Computed values

When ScCuAlSn [Pmmm] is calculated with DFT-PBEsol, the DOS near E$_F$ (about ±0.2 eV) is 0.322 states/eV per atom, the mean magnitude of the group velocity on the Fermi surface is 7.299 10⁵ m/s, the Hill-averaged shear modulus G$_H$ is 58.09 GPa, the E$_{Hill}$ is 144.4 GPa, the Voigt-Reuss-Hill Poisson ratio ν$_{VRH}$ is 0.243 and the longitudinal wave speed c$_L$ in a polycrystal is 5.310 km s⁻¹.
When Na3VTe4 [R3m] is calculated with MACE-MPA-0+D3(BJ) (machine-learned potential), the Hill-averaged shear modulus G$_H$ is 2.73 GPa, the E$_{Hill}$ is 7.85 GPa, the stiffness matrix element C11 is 24.54 GPa, the stiffness matrix element C12 is 18.81 GPa, the stiffness matrix element C13 is 19.87 GPa and the stiffness matrix element C33 is 23.44 GPa.
We ran DFT-PBEsol on Bi$_{10}$NbTiLa$_6$ [P$\bar{3}$1m] and found that its ΔH$_f$ is -0.79 eV/atom.
We ran WC on BiSr$_2$I [R$\bar{3}$m] (ordered, space group P2/m, 50% unlike pairs) (remark: doubtful: it includes the strain energy of another functional's geometry) and found that its total energy with respect to the R$\bar{3}$m-ordered phase is -0.028 meV per atom.
We ran DFT-PBEsol on CrNb$_3$Hf$_2$N$_6$ [P3m1] and found that its magnetic moment is 0.15 Bohr magnetons per atom.
When MgAg5P [P4/mmm] is calculated with LAK, the DOS near E$_F$ (about ±0.2 eV) is 0.295 states/eV per atom.
We ran DFT-r2SCAN on IrNiSi [P4/nmm] (at 3 GPa) and found that its DOS near E$_F$ (about ±0.2 eV) is 0.755 states/eV per atom.
When IrPd$_6$Fe [P4/mmm] is calculated with MACE-MPA-0 (machine-learned potential), the stiffness matrix element C44 is 109.7 GPa, the Voigt-Reuss-Hill Poisson ratio ν$_{VRH}$ is 0.315, the longitudinal wave speed c$_L$ in a polycrystal is 4.876 km s⁻¹, the transverse wave speed c$_T$ in a polycrystalline solid is 2.536 km s⁻¹ and the Debye temperature Θ$_D$ from the average sound velocity is 343.7 K.
When Al$_5$NiCoTi$_4$ [Pm] is calculated with HISS, the calculated VBM–CBM gap is 0.00 eV.
We ran DFT-r2SCAN on Ga$_4$InP$_4$Sb [Imm2] and found that its ΔH$_f$ is -0.38 eV/atom.
When Co$_2$USi$_2$ [Fmmm] is calculated with optB86b-vdW+SOC, the magnetic moment is 0.00 Bohr magnetons per atom.
When GaLaCaGe [Amm2] (at the lattice parameters of CaLaGaSi) is calculated with DFT-PBEsol, the calculated VBM–CBM gap is 0.00 eV.
We ran r²SCAN+rVV10 on RhCaSr$_2$S$_6$ [P2$_1$/c] and found that its ΔH$_f$ is -1.52 eV/atom.
We ran DFT-HSE06 on PdNiCo$_2$ [P4/nmm] (remark: doubtful: it includes the strain energy of another functional's geometry) and found that its ΔH$_f$ is -0.12 eV/atom.
When Ce2Se2BrCl [P-4m2] (+1% uniaxial strain along [001]) is calculated with DFT-PBEsol, the magnetic moment is 0.32 Bohr magnetons per atom.
We ran r²SCAN+D3(BJ) on 1T-HfTe$_2$ ([11$\bar{2}$0] axis strained uniaxially by +0.8%) and found that its mean transverse normal strain is -0.165 %.
We ran r²SCAN+D3(BJ) on BiCuO$_2$ [P2$_1$/m] and found that its bulk modulus is 57 GPa.
When MgPb5Se2Te4 [P3m1] is calculated with DFT-PBEsol, the atomic volume is 37.5 Å³ per atom.
When MgLa2HfO6 [R3] (on the lattice of MgY2HfO6) is calculated with HSE06+BSE (remark: doubtful), the E$_b$^exc of the direct-exciton ground state is 0.679 eV, the energy of the lowest optically active exciton is 5.760 eV, the energy at which optical absorption first reaches 10 per micrometre is 5.721 eV, the optical reflectance for 589 nm light is 13.28 % and the refractive index n (λ = 589 nm) is 2.147.
We ran DFT-HSE06 on Sc4ZrZn5 [P4/mmm] and found that its bulk modulus is 84 GPa.
We ran SevenNet-l3i5 (machine-learned potential) on AlCdCuSe$_3$ [Cm] and found that its ΔH$_f$ is -0.62 eV/atom.
We ran DFT-r2SCAN on Bi$_3$Sn$_4$In$_4$Sb [P$\bar{4}$3m] and found that its a-axis lattice constant is 7.368 Å, its density ρ is 6.986 g/cm^3, its mean distance to the closest neighbouring atom is 3.168 Å, its shortest Bi–neighbor distance in the first coordination shell is 3.214 Å and its distance from Bi to its farthest first-shell neighbor is 3.214 Å.
When Hg$_3$CdS$_4$ [Pmm2] is calculated with DFT-HSE06, the atomic volume is 25.9 Å³ per atom.
When Al$_4$CuAg$_2$Pt [P3m1] is calculated with DFT-r2SCAN, the density ρ is 7.626 g/cm^3, the mean distance to the closest neighbouring atom is 2.549 Å, the a-axis lattice constant is 4.259 Å, the lattice constant c is 8.071 Å and the ⟨d$_{NN}$⟩ (Pt site, 11-fold coordination) is 2.715 Å.